Calculated properties

[r²SCAN] Ti4IrBi2 [I4/mcm]: Bi 6p orbital occupancy per atom = 3.8, band center ε_6p − EF of occupied Bi states = -3.07 eV
[r²SCAN] Ag8F6O [R-3, rhombohedral]: Ag 4d orbital occupancy per atom = 9.8, band center ε_4d − EF of occupied Ag states = -2.45 eV, O 2p orbital occupancy per atom = 5.0, band center ε_2p − EF of occupied O states = -3.67 eV, F 2p orbital occupancy per atom = 5.7, band center ε_2p − EF of occupied F states = -4.16 eV
[r²SCAN] Ag2AlCa5 [I4/mcm, tetragonal]: Ag 4d orbital occupancy per atom = 9.9, band center ε_4d − EF of occupied Ag states = -5.18 eV, Al 3p orbital occupancy per atom = 3.6, band center ε_3p − EF of occupied Al states = -1.14 eV
[r²SCAN] YPdAuZn [R3m]: Y 4d orbital occupancy per atom = 2.2, band center ε_4d − EF of occupied Y states = -2.74 eV, Pd 4d orbital occupancy per atom = 9.5, band center ε_4d − EF of occupied Pd states = -3.20 eV, Au 5d orbital occupancy per atom = 9.6, band center ε_5d − EF of occupied Au states = -5.19 eV
[r²SCAN] IrPtTaV [Pmmm, orthorhombic]: Ta 5d orbital occupancy per atom = 4.0, band center ε_5d − EF of occupied Ta states = -3.24 eV, V 3d orbital occupancy per atom = 3.8, band center ε_3d − EF of occupied V states = -1.98 eV, Ir 5d orbital occupancy per atom = 7.9, band center ε_5d − EF of occupied Ir states = -3.51 eV
[r2SCAN+U] O9SnV3 [Cc, monoclinic]: O 2p orbital occupancy per atom = 4.8, centroid of the occupied O 2p PDOS (E_VBM = 0) = -4.37 eV
[r²SCAN] Au5Pd6Zn [Cmmm, orthorhombic]: Pd 4d orbital occupancy per atom = 9.5, band center ε_4d − EF of occupied Pd states = -2.13 eV, Au 5d orbital occupancy per atom = 9.7, band center ε_5d − EF of occupied Au states = -3.78 eV, Zn 3d orbital occupancy per atom = 10, band center ε_3d − EF of occupied Zn states = -6.86 eV
[r²SCAN] Na4Sc3NpS8 [R-3m]: Sc 3d orbital occupancy per atom = 1.6, Np 6d orbital occupancy per atom = 2.1, Np 5f orbital occupancy per atom = 4.2, centroid of the occupied Np 5f PDOS (E_VBM = 0) = -0.63 eV, S 3p orbital occupancy per atom = 4.9, centroid of the occupied S 3p PDOS (E_VBM = 0) = -3.46 eV
[r2SCAN+rVV10] F8Pb2Th [C2/m, monoclinic]: Pb 6s orbital occupancy per atom = 1.9, centroid of the occupied Pb 6s PDOS (E_VBM = 0) = -3.92 eV, Pb 6p orbital occupancy per atom = 0.7, centroid of the occupied Pb 6p PDOS (E_VBM = 0) = -3.26 eV, Th 6d orbital occupancy per atom = 1.1, centroid of the occupied Th 6d PDOS (E_VBM = 0) = -3.86 eV
[r²SCAN] Ag6YZn6 [Immm, orthorhombic]: Y 4d orbital occupancy per atom = 2.5, band center ε_4d − EF of occupied Y states = -2.29 eV, Ag 4d orbital occupancy per atom = 9.8, band center ε_4d − EF of occupied Ag states = -5.17 eV, Zn 3d orbital occupancy per atom = 10, band center ε_3d − EF of occupied Zn states = -7.72 eV
[r2SCAN+rVV10] La2CoS [Cmcm]: La 5d orbital occupancy per atom = 2.2, band center ε_5d − EF of occupied La states = -2.26 eV, La 4f orbital occupancy per atom = 0.2, band center ε_4f − EF of occupied La states = -1.98 eV, Co 3d orbital occupancy per atom = 7.8, band center ε_3d − EF of occupied Co states = -1.98 eV
[r²SCAN] Li8SbS6 [R-3]: Sb 5s orbital occupancy per atom = 1.7, centroid of the occupied Sb 5s PDOS (E_VBM = 0) = -8.91 eV, Sb 5p orbital occupancy per atom = 2.3, S 3p orbital occupancy per atom = 5.2, centroid of the occupied S 3p PDOS (E_VBM = 0) = -2.29 eV
[r²SCAN] GaHfSi [Cmcm, orthorhombic]: Si 3p orbital occupancy per atom = 2.7, band center ε_3p − EF of occupied Si states = -3.81 eV
[r²SCAN] W3Ni2Ir2 [Cmmm]: W 5d orbital occupancy per atom = 5.0, band center ε_5d − EF of occupied W states = -3.09 eV, Ni 3d orbital occupancy per atom = 8.8, band center ε_3d − EF of occupied Ni states = -2.24 eV, Ir 5d orbital occupancy per atom = 7.8, band center ε_5d − EF of occupied Ir states = -3.61 eV
[r2SCAN+rVV10] C18H12CuIN6S2 [P-1]: H 1s orbital occupancy per atom = 0.6, centroid of the occupied H 1s PDOS (E_VBM = 0) = -7.16 eV, S 3p orbital occupancy per atom = 3.8, centroid of the occupied S 3p PDOS (E_VBM = 0) = -4.29 eV, I 5p orbital occupancy per atom = 5.6, centroid of the occupied I 5p PDOS (E_VBM = 0) = -2.17 eV
[r²SCAN] MoRuV3 [C2/m, monoclinic]: V 3d orbital occupancy per atom = 3.9, band center ε_3d − EF of occupied V states = -2.01 eV, Mo 4d orbital occupancy per atom = 5.4, band center ε_4d − EF of occupied Mo states = -2.55 eV, Ru 4d orbital occupancy per atom = 7.3, band center ε_4d − EF of occupied Ru states = -3.29 eV
[r²SCAN] AlGa8Mg6 [R-3, rhombohedral]: Ga 4s orbital occupancy per atom = 1.4, band center ε_4s − EF of occupied Ga states = -5.94 eV, Ga 4p orbital occupancy per atom = 2.5, band center ε_4p − EF of occupied Ga states = -3.16 eV, Al 3p orbital occupancy per atom = 2.4, band center ε_3p − EF of occupied Al states = -2.97 eV
[r²SCAN] Ba2PdIrO6 [C2/m]: Ba 5p orbital occupancy per atom = 5.9, centroid of the occupied Ba 5p PDOS (E_VBM = 0) = -12.14 eV, Pd 4d orbital occupancy per atom = 8.0, centroid of the occupied Pd 4d PDOS (E_VBM = 0) = -4.63 eV, Ir 5d orbital occupancy per atom = 6.6, centroid of the occupied Ir 5d PDOS (E_VBM = 0) = -3.78 eV
[r²SCAN] Sr2Rh4InAs3 [P-4m2]: Rh 4d orbital occupancy per atom = 8.5, band center ε_4d − EF of occupied Rh states = -2.61 eV, In 5s orbital occupancy per atom = 1.2, band center ε_5s − EF of occupied In states = -6.11 eV, In 5p orbital occupancy per atom = 2.0, As 4s orbital occupancy per atom = 1.6
[r²SCAN] Ce2Si6Th [P6/mmm, hexagonal]: Th 5f orbital occupancy per atom = 0.6, band center ε_5f − EF of occupied Th states = -1.39 eV, Si 3p orbital occupancy per atom = 2.7, band center ε_3p − EF of occupied Si states = -3.95 eV
[r2SCAN+U] Ag2CuF8Mn [C2, monoclinic]: Ag 4d orbital occupancy per atom = 9.6, band center ε_4d − EF of occupied Ag states = -1.87 eV, Cu 3d orbital occupancy per atom = 9.1, band center ε_3d − EF of occupied Cu states = -3.80 eV, Mn 3d orbital occupancy per atom = 4.8, band center ε_3d − EF of occupied Mn states = -3.91 eV
[r²SCAN] As4HfNi3PdTi2 [Pm, monoclinic]: Pd 4d orbital occupancy per atom = 9.2, band center ε_4d − EF of occupied Pd states = -3.87 eV, As 4s orbital occupancy per atom = 1.6, band center ε_4s − EF of occupied As states = -12.27 eV, As 4p orbital occupancy per atom = 3.8, band center ε_4p − EF of occupied As states = -4.44 eV
[r²SCAN] Ni5Rh6Ru [Cmmm, orthorhombic]: Ni 3d orbital occupancy per atom = 8.7, band center ε_3d − EF of occupied Ni states = -2.20 eV, Ru 4d orbital occupancy per atom = 7.2, band center ε_4d − EF of occupied Ru states = -3.23 eV, Rh 4d orbital occupancy per atom = 8.3, band center ε_4d − EF of occupied Rh states = -3.06 eV
[r²SCAN] GaMg6Pt5 [Immm, orthorhombic]: Pt 5d orbital occupancy per atom = 9.3, band center ε_5d − EF of occupied Pt states = -3.65 eV, Ga 4s orbital occupancy per atom = 1.5, band center ε_4s − EF of occupied Ga states = -7.14 eV, Ga 4p orbital occupancy per atom = 3.0, band center ε_4p − EF of occupied Ga states = -3.60 eV
[r2SCAN+rVV10] MgSe4Y2 [Pnma, orthorhombic]: Y 4d orbital occupancy per atom = 1.7, Se 4p orbital occupancy per atom = 4.9, centroid of the occupied Se 4p PDOS (E_VBM = 0) = -1.77 eV
[r²SCAN] Ni2SSe [Cmm2, orthorhombic]: Ni 3d orbital occupancy per atom = 8.7, band center ε_3d − EF of occupied Ni states = -2.28 eV, Se 4p orbital occupancy per atom = 4.5, band center ε_4p − EF of occupied Se states = -4.12 eV, S 3p orbital occupancy per atom = 4.6, band center ε_3p − EF of occupied S states = -4.82 eV
[r²SCAN] BiPd12Sn3 [P4/mmm, tetragonal]: Pd 4d orbital occupancy per atom = 9.4, band center ε_4d − EF of occupied Pd states = -3.04 eV, Sn 5s orbital occupancy per atom = 1.4, band center ε_5s − EF of occupied Sn states = -7.88 eV, Sn 5p orbital occupancy per atom = 2.4, band center ε_5p − EF of occupied Sn states = -4.55 eV
[r2SCAN+rVV10] Cl3CsYb [Pm-3m, cubic]: Cs 5p orbital occupancy per atom = 5.9, centroid of the occupied Cs 5p PDOS (E_VBM = 0) = -10.88 eV, Yb 5d orbital occupancy per atom = 1.0, centroid of the occupied Yb 5d PDOS (E_VBM = 0) = -6.41 eV, Yb 4f orbital occupancy per atom = 13.9, centroid of the occupied Yb 4f PDOS (E_VBM = 0) = -0.10 eV
[r²SCAN] AlPdPt2Zn2Zr3 [Amm2, orthorhombic]: Zr 4d orbital occupancy per atom = 3.1, band center ε_4d − EF of occupied Zr states = -2.57 eV, Pd 4d orbital occupancy per atom = 9.4, band center ε_4d − EF of occupied Pd states = -3.77 eV, Pt 5d orbital occupancy per atom = 8.9, band center ε_5d − EF of occupied Pt states = -4.19 eV
[r²SCAN] CaPdPtSi2 [I-4m2, tetragonal]: Pd 4d orbital occupancy per atom = 9.3, band center ε_4d − EF of occupied Pd states = -4.04 eV, Pt 5d orbital occupancy per atom = 9.1, band center ε_5d − EF of occupied Pt states = -4.27 eV, Si 3p orbital occupancy per atom = 3.1, band center ε_3p − EF of occupied Si states = -3.88 eV
[r²SCAN] Mo3Cr3Ge2 [Pmm2]: Mo 4d orbital occupancy per atom = 5.4, band center ε_4d − EF of occupied Mo states = -2.89 eV, Cr 3d orbital occupancy per atom = 5.1, band center ε_3d − EF of occupied Cr states = -2.32 eV, Ge 4s orbital occupancy per atom = 1.2, band center ε_4s − EF of occupied Ge states = -10.17 eV
[r²SCAN] Al4Au3GaLa2 [P-4m2, tetragonal]: La 5d orbital occupancy per atom = 2.2, band center ε_5d − EF of occupied La states = -2.23 eV, La 4f orbital occupancy per atom = 0.1, band center ε_4f − EF of occupied La states = -1.85 eV, Au 5d orbital occupancy per atom = 9.5, band center ε_5d − EF of occupied Au states = -5.47 eV